formula	case	theory	remark	energy of substitution [eV]
1T-vanadium disulfide	Te(V), sublattice concentration 1/9	SCAN+rVV10	doubtful: it includes the strain energy of another functional's geometry	3.61